intermetallic Rh6PtGa in #12, Ga_{Rh}⁰ defect (next to 2 Ga, 2 Pt and 8 Rh), vs. pure elements, 32 atoms/cell by PET-OMAD-S (machine-learned potential) => formation enthalpy -1.00 eV
ordered Cd0.5Zn0.5O in #160, v_{Zn}⁰ defect (site 2 of 2), vs. pure elements, 32 atoms/cell by DFT-r2SCAN => formation enthalpy 5.81 eV
ordered Cd0.875Zn0.125S0.625Se0.375 in #156, Cd_{i}⁰ defect, vs. pure elements, 48 atoms/cell by PET-OMat-S (machine-learned potential) => formation enthalpy 1.74 eV
SnAl2O4 (tin aluminum oxide) in #40, Cu_{i}⁰ defect, vs. pure elements, 42 atoms/cell by DFT-PBEsol => formation enthalpy 2.93 eV
intermetallic LaAu4AgGa2 in #166, Ga_{Ag}⁰ defect, vs. pure elements, 32 atoms/cell by DFT-HSE06 (remark: doubtful: it includes the strain energy of another functional's geometry) => formation enthalpy -0.40 eV
intermetallic Co7Ni5 in #25, v_{Ni}⁰ defect (next to 5 Co and 7 Ni), Ni-rich environment, 36 atoms per supercell by MACE-MPA-0 (machine-learned potential) => formation enthalpy 1.70 eV
Cd5HgSSe5 in #146, v_{Se}⁰ defect (site 3 of 3), vs. pure elements, 24 atoms/cell by DFT (LDA) (remark: doubtful: it includes the strain energy of another functional's geometry) => formation enthalpy 2.71 eV
La5GeSe4 in #87, H_{i}⁰ defect, vs. pure elements, 30 atoms/cell by DFT (LDA) (remark: doubtful: it includes the strain energy of another functional's geometry) => formation enthalpy -0.13 eV
ordered InP0.375As0.5Sb0.125 in #160, Cu_{i}⁰ defect, vs. pure elements, 48 atoms/cell by optPBE-vdW (remark: doubtful: it includes the strain energy of another functional's geometry) => formation enthalpy 1.63 eV
Y2CS in #166, C_{S}⁰ defect, vs. pure elements, 28 atoms/cell by DFT-r2SCAN => formation enthalpy 6.66 eV
FeCo5Ni12 in Cmmm, neutral Co vacancy (site 2 of 3), 36-atom cell, from the pure elements by DFT-HSE06 (remark: doubtful: it includes the strain energy of another functional's geometry) => formation enthalpy 1.80 eV
BaMnWO6 in P312, neutral Ba interstitial, 27-atom cell, from the pure elements by MS-B86bl (remark: doubtful: it includes the strain energy of another functional's geometry) => formation enthalpy -0.70 eV
intermetallic FePt3 in #194, v_{Pt}⁰ defect, Pt-rich environment, 24 atoms per supercell by vdW-DF2 (remark: doubtful: it includes the strain energy of another functional's geometry) => formation enthalpy -0.48 eV
ordered Sb2Se0.5Te2.5, v_{Te}⁰ defect (site 2 of 3) in a sheet, vs. pure elements, 20 atoms/cell by AM05 (remark: doubtful: it includes the strain energy of another functional's geometry) => formation enthalpy 1.26 eV
ordered W0.5Mo4.5Ge2Si in #1, v_{Mo}⁰ defect (site 5 of 8), vs. pure elements, 32 atoms/cell by DFT-r2SCAN => formation enthalpy 1.42 eV
TaIrSi in Pnma, neutral Ir-on-Si antisite, 24-atom cell, from the pure elements by BLYP (remark: doubtful: it includes the strain energy of another functional's geometry) => formation enthalpy 2.09 eV